Mo(110) (clean surface), Cl atom (in Cl3Ta; bonded to Ta, and to Mo of the surface) of reacted TaCl5 (split into Cl3Ta (on Mo) and 2 × Cl (on Mo)), coverage 0.89 per nm² | PBEsol ΔSCF on r2SCAN+rVV10 geometries (remark: not checked against measurements; other products may be lower) | Cl 2p3/2 binding energy shift relative to the average over inequivalent Cl atoms bonded to Ta in gas-phase TaCl5, with the adsorbate-free surface's work function added: -1.85 eV
hydroxylated m-HfO2(-111) with terminal and bridging OH coverages of 2.3 and 2.3 nm⁻², Cl atom (bonded to Cl; accepting an H bond from O) of intact adsorbed Cl2, coverage 0.76 per nm² | PBEsol ΔSCF on r2SCAN+rVV10 geometries (remark: not checked against measurements; less sure, as electrons probably drifted into a level that the hole pulls down) | Cl 2p3/2 binding energy minus that of Cl bonded to Cl in gaseous Cl2: -3.37 eV